Calculated properties

crystal, system, theory, remark, result
the reaction Mo(CH2CHCHCH2)3* → Mo(CH2CHCHCH2)2* + CH2CHCHCH2* on Mo(110) precovered with 1.7 CH2CHCHCH2 per nm², 1.75 nm² cell, harmonic transition-state theory on RPBE//rev-vdW-DF2, "the barrier may be far too high, as the path may not begin at the reactant's lowest pose; a lower path, on which other bonds change too, may exist; only an estimate, as no saddle converged; may be too fast, as any rise to the separated fragments isn't counted", log10 of the forward rate constant in s⁻¹ (200 °C) -3.2; log10 of the forward rate constant in s⁻¹ (300 °C) -0.2; log10 of the forward rate constant in s⁻¹ (400 °C) 1.9
reaction Si2H6* → 2 SiH3* on Ni-terminated δ-Ni2Si(100) (axes b < a < c) precovered with 5.7 CO per nm², surface cell area 1.05 nm², harmonic transition-state theory on r²SCAN+rVV10//rev-vdW-DF2, "the same calculation in rev-vdW-DF2 missed its lab check on clean surfaces' barriers; an adsorbate has partly split; it may split as it lands; the layer rearranges into a higher form than its reference, and a lower one may exist", log10 of the forward rate constant in s⁻¹ (200 °C) 10.0; log10 of the forward rate constant in s⁻¹ (300 °C) 10.5; log10 of the forward rate constant in s⁻¹ (400 °C) 10.8
reaction Ir(Me-amd)(CO)2* → Ir(CO)2* + Me-amd* on Ir(111) precovered with 15.5 Zn per nm², "1.61 nm² cell, Me-amd: N,N'-dimethylacetamidinate", harmonic transition-state theory on rev-vdW-DF2, "this method missed its lab check on clean surfaces' barriers; DFT didn't follow the whole path; may be too fast, as any rise to the separated fragments isn't counted", log10 of the forward rate constant in s⁻¹ (200 °C) 8.6; log10 of the forward rate constant in s⁻¹ (300 °C) 9.3; log10 of the forward rate constant in s⁻¹ (400 °C) 9.8; log10 of the reaction probability per collision from the gas (300 °C) -0.1
reaction Al(CH3)(Cp)* → Al(Cp)* + CH3* on Al/Ir-terminated IrAl(110), -, harmonic transition-state theory on RPBE//rev-vdW-DF2, "an adsorbate's ring lies on the surface, and has nearly left its metal", log10 of the forward rate constant in s⁻¹ (200 °C) -4.6; log10 of the forward rate constant in s⁻¹ (300 °C) -1.6; log10 of the forward rate constant in s⁻¹ (400 °C) 0.6
the reaction N2H4* → NH2NH* + H* on Rh(111) precovered with 11.9 F per nm², 1.01 nm² cell, harmonic transition-state theory on optB88-vdW//rev-vdW-DF2, "the same calculation in rev-vdW-DF2 missed its lab check on clean surfaces' barriers; a lower path, on which other bonds change too, may exist", "log10 of the forward rate constant in s⁻¹ (200 °C) -10.6; log10 of the forward rate constant in s⁻¹ (300 °C) -6.3; log10 of the forward rate constant in s⁻¹ (400 °C) -3.3; log10 of the backward rate constant in s⁻¹ (300 °C, per site at unit coverages) 2.3"
the reaction SiCl2I* → SiCl2* + I* on Co/Si-terminated CoSi2(110), -, harmonic transition-state theory on RPBE//rev-vdW-DF2, -, "log10 of the forward rate constant in s⁻¹ (200 °C) 11.3; log10 of the forward rate constant in s⁻¹ (300 °C) 11.5; log10 of the forward rate constant in s⁻¹ (400 °C) 11.7; log10 of the backward rate constant in s⁻¹ (300 °C, per site at unit coverages) 11.6"
I transfer from adsorbed SiH3I to the Ni/Si-terminated NiSi(010) surface (unit cell with b < a < c) to give SiH3* and I*, -, harmonic transition-state theory on r²SCAN+rVV10//rev-vdW-DF2, the same calculation in rev-vdW-DF2 missed its lab check on barriers; it probably has a faster way to split, log10 of the forward rate constant in s⁻¹ (200 °C) 12.8; log10 of the forward rate constant in s⁻¹ (300 °C) 12.7; log10 of the forward rate constant in s⁻¹ (400 °C) 12.7; log10 of the reaction probability per collision from the gas (300 °C) 0.0
"Si2Cl6* ⟶ SiCl2SiCl3* + Cl* on a 19.1 nm⁻² Ir-precovered, Si-terminated IrSi(011) surface (b < a < c)", surface cell area 1.57 nm², harmonic transition-state theory on rev-vdW-DF2, "this method missed its lab check on clean surfaces' barriers; the surface itself rearranges; the saddle is mainly another motion than the bond's breaking; may be too fast, as any rise to the separated fragments isn't counted", log10 of the forward rate constant in s⁻¹ (200 °C) 10.8; log10 of the forward rate constant in s⁻¹ (300 °C) 11.0; log10 of the forward rate constant in s⁻¹ (400 °C) 11.2; log10 of the reaction probability per collision from the gas (300 °C) -0.1
the reaction HCOOH* → HCOO* + H* on Ru(0001) precovered with 2.0 CH2CHCHCH2 per nm², 1.02 nm² cell, harmonic transition-state theory on r²SCAN+rVV10//rev-vdW-DF2, the same calculation in rev-vdW-DF2 missed its lab check on clean surfaces' barriers, "log10 of the forward rate constant in s⁻¹ (200 °C) 13.0; log10 of the forward rate constant in s⁻¹ (300 °C) 13.1; log10 of the forward rate constant in s⁻¹ (400 °C) 13.1; log10 of the backward rate constant in s⁻¹ (300 °C, per site at unit coverages) 2.6"
reaction TiCpCl3* + SiH3* → TiCpCl2* + SiH3Cl* on Si/Ti-terminated Ti5Si3(0001), -, harmonic transition-state theory on rev-vdW-DF2, this method missed its lab check on barriers; the program warned about an electronic state, "log10 of the forward rate constant in s⁻¹ (200 °C, per site at unit coverages) -10.1; log10 of the forward rate constant in s⁻¹ (300 °C, per site at unit coverages) -6.1; log10 of the forward rate constant in s⁻¹ (400 °C, per site at unit coverages) -3.3"
reaction Ru(EtCp)* → Ru* + (EtCp)* on Al/Ru-terminated RuAl(110), -, harmonic transition-state theory on r²SCAN+rVV10//rev-vdW-DF2, the same calculation in rev-vdW-DF2 missed its lab check on barriers; DFT didn't follow the whole path; the slab's lower magnetic state isn't used, "log10 of the forward rate constant in s⁻¹ (200 °C) -9.7; log10 of the forward rate constant in s⁻¹ (300 °C) -5.7; log10 of the forward rate constant in s⁻¹ (400 °C) -2.8; log10 of the backward rate constant in s⁻¹ (300 °C, per site at unit coverages) 3.2"
fragmentation of surface-bound Ni(CH3NC(CH3)NCH2) into adsorbed atomic nickel and adsorbed CH3NC(CH3)NCH2 on the aluminum-terminated NiAl(100) facet, -, harmonic transition-state theory on RPBE//rev-vdW-DF2, the saddle has no imaginary mode on a rigid slab; an earlier saddle may be higher, "log10 of the forward rate constant in s⁻¹ (200 °C) 3.0; log10 of the forward rate constant in s⁻¹ (300 °C) 4.7; log10 of the forward rate constant in s⁻¹ (400 °C) 5.9; log10 of the backward rate constant in s⁻¹ (300 °C, per site at unit coverages) 0.7"
reaction CH3C(CH2)CH2* → tmm* + H* on Al/Cu-terminated η2-CuAl(001) (axes b < c < a), tmm: trimethylenemethane, harmonic transition-state theory on optB88-vdW//rev-vdW-DF2, "the same calculation in rev-vdW-DF2 missed its lab check on barriers; the barrier may be too low, as DFT didn't follow the whole path", "log10 of the forward rate constant in s⁻¹ (200 °C) 4.6; log10 of the forward rate constant in s⁻¹ (300 °C) 6.0; log10 of the forward rate constant in s⁻¹ (400 °C) 6.9; log10 of the backward rate constant in s⁻¹ (300 °C, per site at unit coverages) 2.5"
the reaction AlH(CH3)* → AlH* + CH3* on Al-terminated D023-ZrAl3(110), -, harmonic transition-state theory on r²SCAN+rVV10//rev-vdW-DF2, the same calculation in rev-vdW-DF2 missed its lab check on barriers, "log10 of the forward rate constant in s⁻¹ (200 °C) 6.1; log10 of the forward rate constant in s⁻¹ (300 °C) 7.2; log10 of the forward rate constant in s⁻¹ (400 °C) 8.0; log10 of the backward rate constant in s⁻¹ (300 °C, per site at unit coverages) 10.3"
reaction Hf(CH3)2Cp2* + H* → Hf(CH3)Cp2* + CH4* on Hf/N-terminated HfN(100), -, harmonic transition-state theory on rev-vdW-DF2, "this method missed its lab check on barriers; an adsorbed state has a lower form, perhaps behind a barrier; further bonds break past the saddle", "log10 of the forward rate constant in s⁻¹ (200 °C, per site at unit coverages) -6.3; log10 of the forward rate constant in s⁻¹ (300 °C, per site at unit coverages) -3.1; log10 of the forward rate constant in s⁻¹ (400 °C, per site at unit coverages) -0.9"
"surface reaction SiHCl3* → SiCl3* + H* on CoSi (100), Co/Si-terminated, carrying 1.9 EtCp per nm² beforehand", surface cell area 1.56 nm², harmonic transition-state theory on r²SCAN+rVV10//rev-vdW-DF2, "the same calculation in rev-vdW-DF2 missed its lab check on clean surfaces' barriers; it may split as it lands; the slab's lower magnetic state isn't used; may be too fast, as any rise to the separated fragments isn't counted", log10 of the forward rate constant in s⁻¹ (200 °C) 7.9; log10 of the forward rate constant in s⁻¹ (300 °C) 8.7; log10 of the forward rate constant in s⁻¹ (400 °C) 9.3
reaction Al(Me-amd)(CH3)* → Al(CH3)* + Me-amd* on Al/Cu-terminated θ-CuAl2(101), "Me-amd: N,N'-dimethylacetamidinate", harmonic transition-state theory on optB88-vdW//rev-vdW-DF2, the same calculation in rev-vdW-DF2 missed its lab check on barriers, "log10 of the forward rate constant in s⁻¹ (200 °C) 5.8; log10 of the forward rate constant in s⁻¹ (300 °C) 6.8; log10 of the forward rate constant in s⁻¹ (400 °C) 7.5; log10 of the backward rate constant in s⁻¹ (300 °C, per site at unit coverages) 10.1"
Al(C2H5)3* → Al(C2H5)2* + C2H5* step on a mixed Al/Rh-terminated RhAl(110) slab carrying 3.0 co-adsorbed CH2CHCH2 per nm², surface cell area 1.01 nm², harmonic transition-state theory on r²SCAN+rVV10//rev-vdW-DF2, "the same calculation in rev-vdW-DF2 missed its lab check on clean surfaces' barriers; it may split as it lands; the barrier may be too high, as the path starts above the reactants' lowest state; no saddle was found on the path; may be too fast, as any rise to the separated fragments isn't counted", log10 of the forward rate constant in s⁻¹ (200 °C) 9.1; log10 of the forward rate constant in s⁻¹ (300 °C) 9.7; log10 of the forward rate constant in s⁻¹ (400 °C) 10.1
surface reaction SiH3Br(a) → SiH3(a) + Br(a) on the Si termination of HfSi(210) (unit cell axes b < c < a), -, harmonic transition-state theory on optB88-vdW//rev-vdW-DF2, the same calculation in rev-vdW-DF2 missed its lab check on barriers; it probably has a faster way to split, "log10 of the forward rate constant in s⁻¹ (200 °C) 8.4; log10 of the forward rate constant in s⁻¹ (300 °C) 9.1; log10 of the forward rate constant in s⁻¹ (400 °C) 9.7; log10 of the backward rate constant in s⁻¹ (300 °C, per site at unit coverages) 5.7; log10 of the reaction probability per collision from the gas (300 °C) 0.0"
transfer of one H atom from adsorbed Cp to the Al-terminated Ni2Al3(10-11) surface to leave adsorbed cyclo[CCHCHCHCH], -, harmonic transition-state theory on RPBE//rev-vdW-DF2, a much lower path may exist, "log10 of the forward rate constant in s⁻¹ (200 °C) -3.4; log10 of the forward rate constant in s⁻¹ (300 °C) -0.5; log10 of the forward rate constant in s⁻¹ (400 °C) 1.6; log10 of the backward rate constant in s⁻¹ (300 °C, per site at unit coverages) -2.4"
the reaction Si2H6* + F* → SiH3SiH2* + HF* on Si-terminated C54-TiSi2(111) precovered with 15.4 F per nm², 1.36 nm² cell, harmonic transition-state theory on r²SCAN+rVV10//rev-vdW-DF2, the same calculation in rev-vdW-DF2 missed its lab check on clean surfaces' barriers; the surface itself rearranges; the layer rearranges into a lower form than its reference; it may split as it lands; an adsorbed state may be short-lived; the layer has a lower arrangement that the search missed; may include a further rebuilding of the surface, "log10 of the forward rate constant in s⁻¹ (200 °C, per site at unit coverages) -12.8; log10 of the forward rate constant in s⁻¹ (300 °C, per site at unit coverages) -8.6; log10 of the forward rate constant in s⁻¹ (400 °C, per site at unit coverages) -5.6"
Mo(OH)Cl4* dissociation to MoCl4* + OH* on Mo5Si3(110)-Si, -, harmonic transition-state theory on rev-vdW-DF2, this method missed its lab check on barriers, log10 of the forward rate constant in s⁻¹ (200 °C) 10.6; log10 of the forward rate constant in s⁻¹ (300 °C) 11.1; log10 of the forward rate constant in s⁻¹ (400 °C) 11.5
elementary step SiH4* → SiH3* + H* on the Si termination of tetragonal MoSi2(112) at 6.5 nm⁻² Br precoverage, surface cell area 1.24 nm², harmonic transition-state theory on rev-vdW-DF2, "this method missed its lab check on clean surfaces' barriers; the surface itself rearranges; the layer has a lower arrangement that the search missed; the layer rearranges into a higher form than its reference, and a lower one may exist", log10 of the forward rate constant in s⁻¹ (200 °C) 5.6; log10 of the forward rate constant in s⁻¹ (300 °C) 6.6; log10 of the forward rate constant in s⁻¹ (400 °C) 7.3
reaction ScBr* → Sc* + Br* on Sc/Si-terminated ScSi(010) (axes c < a < b), -, harmonic transition-state theory on r²SCAN+rVV10//rev-vdW-DF2, the same calculation in rev-vdW-DF2 missed its lab check on barriers, "log10 of the forward rate constant in s⁻¹ (200 °C) 5.2; log10 of the forward rate constant in s⁻¹ (300 °C) 6.5; log10 of the forward rate constant in s⁻¹ (400 °C) 7.4; log10 of the backward rate constant in s⁻¹ (300 °C, per site at unit coverages) 12.0"
reaction Ta((CH3)3CN)(N(CH3)2)(NH)* + H* → Ta((CH3)3CN)(NH)* + HN(CH3)2* on N-terminated ε-TaN(10-11), -, harmonic transition-state theory on rev-vdW-DF2, "this method missed its lab check on barriers; the saddle is only one stage's, and another may be higher; DFT didn't follow the whole path", "log10 of the forward rate constant in s⁻¹ (200 °C, per site at unit coverages) -13.9; log10 of the forward rate constant in s⁻¹ (300 °C, per site at unit coverages) -9.1; log10 of the forward rate constant in s⁻¹ (400 °C, per site at unit coverages) -5.7; log10 of the backward rate constant in s⁻¹ (300 °C, per site at unit coverages) 2.5"
formation of AlH2* and hfac* from AlH2(hfac)* on the Cu(111) substrate, hfac: hexafluoroacetylacetonate, harmonic transition-state theory on RPBE//rev-vdW-DF2, a bond is so stretched that an adsorbate may be little more than its pieces; DFT didn't follow the whole path, log10 of the forward rate constant in s⁻¹ (200 °C) -8.7; log10 of the forward rate constant in s⁻¹ (300 °C) -4.8; log10 of the forward rate constant in s⁻¹ (400 °C) -2.0
PtF6 + H → PtF5 + HF reaction with all species adsorbed on Pt(111), -, harmonic transition-state theory on r²SCAN+rVV10//rev-vdW-DF2, "the same calculation in rev-vdW-DF2 missed its lab check on barriers; the path may rise further; only an estimate, as no saddle converged", "log10 of the forward rate constant in s⁻¹ (200 °C, per site at unit coverages) 6.7; log10 of the forward rate constant in s⁻¹ (300 °C, per site at unit coverages) 7.8; log10 of the forward rate constant in s⁻¹ (400 °C, per site at unit coverages) 8.6; log10 of the backward rate constant in s⁻¹ (300 °C, per site at unit coverages) 0.1"
reaction Al(CH3)2Cl* → Al(CH3)2* + Cl* on Al-terminated γ-TiAl(110) precovered with 7.3 Br per nm², surface cell area 1.37 nm², harmonic transition-state theory on r²SCAN+rVV10//rev-vdW-DF2, "the same calculation in rev-vdW-DF2 missed its lab check on clean surfaces' barriers; the surface itself rearranges; the layer has a lower arrangement that the search missed; may include a further rebuilding of the surface; the slab's lower magnetic state isn't used; may be too fast, as any rise to the separated fragments isn't counted", log10 of the forward rate constant in s⁻¹ (200 °C) 6.0; log10 of the forward rate constant in s⁻¹ (300 °C) 7.1; log10 of the forward rate constant in s⁻¹ (400 °C) 7.8
the reaction (CH3)3CNH2* → CH3C(CH2)(CH3)NH2* + H* on Co(0001), -, harmonic transition-state theory on r²SCAN+rVV10//rev-vdW-DF2, the same calculation in rev-vdW-DF2 missed its lab check on barriers, "log10 of the forward rate constant in s⁻¹ (200 °C) 3.9; log10 of the forward rate constant in s⁻¹ (300 °C) 5.4; log10 of the forward rate constant in s⁻¹ (400 °C) 6.4; log10 of the backward rate constant in s⁻¹ (300 °C, per site at unit coverages) 5.5; log10 of the reaction probability per collision from the gas (300 °C) -1.2"
dissociation of adsorbed SiH3N(CH3)2 into adsorbed N(CH3)2 and SiH3 on the Si-terminated Mo3Si(110) surface precovered with 8.9 silicon atoms per nm², surface cell area 1.35 nm², harmonic transition-state theory on RPBE//rev-vdW-DF2, "may be too fast, as any rise to the separated fragments isn't counted; the reactant is unbound in this method, so this means little", log10 of the forward rate constant in s⁻¹ (200 °C) 11.5; log10 of the forward rate constant in s⁻¹ (300 °C) 11.7; log10 of the forward rate constant in s⁻¹ (400 °C) 11.8
Si2H6* scission to SiH3SiH2* + H* on Si-terminated PtSi (011) (axis convention b < a < c) precovered by 15.8 Si nm⁻², surface cell area 1.58 nm², harmonic transition-state theory on r²SCAN+rVV10//rev-vdW-DF2, the same calculation in rev-vdW-DF2 missed its lab check on clean surfaces' barriers; the search may have missed a lower arrangement of the layer, log10 of the forward rate constant in s⁻¹ (200 °C) 4.9; log10 of the forward rate constant in s⁻¹ (300 °C) 6.0; log10 of the forward rate constant in s⁻¹ (400 °C) 6.8; log10 of the reaction probability per collision from the gas (300 °C) -5.6